Crystal, System, Method, Remark, "In 3d5/2 binding energy (referenced to the vacuum level of the adsorbate-free surface, calibrated to one measured line) [eV]"
bare bixbyite In2O3(111), "surface In atom (bonded to 4 O, and to 2 F of the adsorbate; 1.0 Å below the adsorbate-free surface's top heavy atom) beside reacted MoF6 (split into F5MoO (with O from the slab, on In) and F (on In)), coverage 0.56 per nm²", r2SCAN ΔSCF on r2SCAN+rVV10 geometries, "its lab check passed, but had no case like this; its calibration, in a metal, may not carry over; other products may be lower", 449.80